DFT results

When Co2NiAl [P4/mmm] is calculated with MEAM (force field), the highest Gamma-point phonon wavenumber of the calculated cell is 372.4 cm^-1.

We ran MACE-MPA-0 (machine-learned potential) on tetragonal Tl$_{2}$PBi [No. 122] and found that its formation energy from the elements is 0.22 eV atom⁻¹.